crystal & space group & system & measured & theory & result \\
\hline
tetragonal Fe$_2$CoNi & P4/mmm & - & - & r²SCAN & density of electronic states g(E) within roughly 0.2 eV on either side of the Fermi level 0.982 states/eV per atom; spin polarization ratio near the Fermi energy -71.25 %; largest single-site spin moment (m$_{max}$) 3.079 μB \\
tetragonal ZrMoS$_5$ & I4mm & at 4 gigapascals & - & GFN1-xTB (tight binding) & density of electronic states g(E) within roughly 0.2 eV on either side of the Fermi level 0.498 states/eV per atom \\
hexagonal KPb$_2$SbF$_2$ & P$\bar{6}$m2 & at 2 gigapascals & - & PW91 & density of electronic states g(E) within roughly 0.2 eV on either side of the Fermi level 0.129 states/eV per atom \\
CdI2-type iron(II) bromide & P$\bar{3}$m1 & - & ordered moment 4.4 μB (CdI2 type, for Fe, extrapolated to 0 K) & LDA (VWN) & density of electronic states g(E) within roughly 0.2 eV on either side of the Fermi level 1.019 states/eV per atom; ⟨v$_F$⟩ 1.092 10⁵ m/s; spin polarization ratio near the Fermi energy -100 %; largest single-site spin moment (m$_{max}$) 3.463 μB \\